Computed values

V2Cl3Br3 in P-62m, Mg substituting for V, 1 in 6; r²SCAN+D3(BJ); D(E) averaged from about 0.4 eV below to about 0.4 eV above EF: 0.455 states/eV per atom; spin polarization around the Fermi energy: 99.95 %; total spin moment per cell: 9 μB; highest spin magnetic moment among all atomic sites: 1.957 μB
Ca2Pd3Sn2 in No. 160, point defect Na(Ca) (11-fold site), dopant: Na, 25%; HSE06; D(E) averaged from about 0.4 eV below to about 0.4 eV above EF: 0.392 states/eV per atom
RhCo2Al4 in No. 166, point defect V(Rh) (q = 0), 28-atom supercell; r2SCAN; D(E) averaged from about 0.4 eV below to about 0.4 eV above EF: 0.606 states/eV per atom
Zr3TaSe8, neutral Se vacancy (site 1 of 4) in a sheet, 36-atom cell; HSE06; D(E) averaged from about 0.4 eV below to about 0.4 eV above EF: 0.238 states/eV per atom
Y2NiZn in No. 225, point defect Co(Ni), substituted fraction x = 1/8; HSE06; D(E) averaged from about 0.4 eV below to about 0.4 eV above EF: 0.535 states/eV per atom
B2 CoAl in No. 221, point defect Ni(Co), substituted fraction x = 1/16; HSE03; D(E) averaged from about 0.4 eV below to about 0.4 eV above EF: 0.332 states/eV per atom
LaScGa6 in No. 123, point defect Ge(Ga) (next to 8 Ga, 2 La and 2 Sc), substituted fraction x = 1/24; HSE06; D(E) averaged from about 0.4 eV below to about 0.4 eV above EF: 0.354 states/eV per atom
YNi4In in No. 216, point defect N(i) (q = 0), 24-atom supercell; r²SCAN+SOC; D(E) averaged from about 0.4 eV below to about 0.4 eV above EF: 0.730 states/eV per atom